First-principles data

crystal & system & theory & remark & result \\
\hline
P in place of one Si atom in the top plane of the Si-terminated C49-TiSi2(021) surface & axes a < c < b & r2SCAN+rVV10 on rescaled rev-vdW-DF2 geometries & the same calculation in rev-vdW-DF2 missed its lab check on pure metals; the real surface would probably be partly covered by its own adatoms & reaction energy of P-for-Si substitution by PH$_{3}$ gas, with 3/2 H$_{2}$(g) and solid Si as by-products -1.33 eV; segregation energy relative to the equivalent site 5.4 Å below the surface (negative if this site is favored) -0.88 eV \\
B-substituted tetragonal MoSi$_{2}$(112) (Si-terminated, one Si → B, site depth 0.5 Å) & - & RPBE on rescaled rev-vdW-DF2 geometries & the same calculation in rev-vdW-DF2 missed its lab check on pure metals & reaction energy of B-for-Si substitution by BH$_{3}$ gas, with 3/2 H$_{2}$(g) and solid Si as by-products -0.13 eV; segregation energy relative to the equivalent site 4.4 Å below the surface (negative if this site is favored) -1.10 eV \\
Ag_Co in CoAl(110) (Al/Co-terminated, site depth 2.1 Å) & - & rev-vdW-DF2 & this method missed its lab check on pure metals; run without spin, though it may be magnetic & Ag-for-Co substitutional energy E$_{subst}$ (reference states: pure solid Ag, pure ferromagnetic solid Co) 1.37 eV; segregation energy relative to the equivalent site 4.1 Å below the surface (negative if this site is favored) -0.58 eV \\
substitutional B on one Al site 1.1 Å below the Al-terminated Al$_{3}$Ta(110) surface & - & rev-vdW-DF2 & this method missed its lab check on pure metals & reaction energy of B-for-Al substitution by BH$_{3}$ gas, with 3/2 H$_{2}$(g) and solid Al as by-products 0.97 eV; segregation energy relative to the equivalent site 4.0 Å below the surface (negative if this site is favored) 0.66 eV \\
W(100) slab with a single Hf-for-W substitution at 4.6 Å depth & - & r2SCAN+rVV10 on rescaled rev-vdW-DF2 geometries & the same calculation in rev-vdW-DF2 missed its lab check on pure metals & E$_{f}$(Hf_W) with respect to solid Hf and W 0.20 eV \\
Rh(110) slab with a single Sn-for-Rh substitution at 5.2 Å depth & - & BEEF-vdW on rescaled rev-vdW-DF2 geometries & the same calculation in rev-vdW-DF2 missed its lab check on pure metals; run without spin, though it may be magnetic & E$_{f}$(Sn_Rh) with μ_Sn from solid α-Sn and μ_Rh from solid Rh -0.67 eV \\
S in place of one Cu atom in the top plane of the Cu(110) surface & - & r2SCAN+rVV10 on rescaled rev-vdW-DF2 geometries & the same calculation in rev-vdW-DF2 missed its lab check on pure metals; metastable, as the impurity lies lower away from the site & E$_{f}$(S_Cu) referenced to H$_{2}$S(g) − H$_{2}$(g) and solid Cu -1.33 eV; segregation energy relative to the equivalent site 3.7 Å below the surface (negative if this site is favored) -2.10 eV \\
substitutional B on one Al site 5.8 Å below the Al-terminated RuAl(100) surface & - & BEEF-vdW on rescaled rev-vdW-DF2 geometries & the same calculation in rev-vdW-DF2 missed its lab check on pure metals & reaction energy of B-for-Al substitution by BH$_{3}$ gas, with 3/2 H$_{2}$(g) and solid Al as by-products 1.29 eV \\
Pd(111) slab with a single O-for-Pd substitution at 4.5 Å depth & off-site relaxation of O & r2SCAN+rVV10 on rescaled rev-vdW-DF2 geometries & the same calculation in rev-vdW-DF2 missed its lab check on pure metals & E$_{f}$(O_Pd) referenced to H$_{2}$O(g) − H$_{2}$(g) and solid Pd 3.33 eV \\
In in place of one Ru atom 4.2 Å below the Ru(0001) surface & - & rev-vdW-DF2 & this method missed its lab check on pure metals & reaction energy of In-for-Ru substitution by InH$_{3}$ gas, with 3/2 H$_{2}$(g) and solid Ru as by-products -1.02 eV \\
Rh_Ni in NiAl(110) (Al/Ni-terminated, site depth 4.2 Å) & - & rev-vdW-DF2 & this method missed its lab check on pure metals & Rh-for-Ni substitutional energy E$_{subst}$ (reference states: pure solid Rh, pure ferromagnetic solid Ni) -0.61 eV \\
substitutional Rh on one Si site 4.5 Å below the Si-terminated CoSi$_{2}$(111) surface & - & BEEF-vdW on rescaled rev-vdW-DF2 geometries & the same calculation in rev-vdW-DF2 missed its lab check on pure metals; the thin clean slab is slightly more stable with its upper planes slid & E$_{f}$(Rh_Si) with respect to solid Rh and Si 0.27 eV; segregation energy relative to the equivalent site 6.1 Å below the surface (negative if this site is favored) -0.02 eV \\